Simulation summary

crystal & symmetry & system & functional & averaged surface energy E$_{surf}$ [J m⁻²] & directionally averaged mean tensile surface stress f [N/m] \\
\hline
AuCuCaSi$_2$ (101) & I$\bar{4}$m2 & top layer Cu, then Si and, on the other side, top layer Ca, then Au & DFT-r2SCAN & 1.17 & 0.4 \\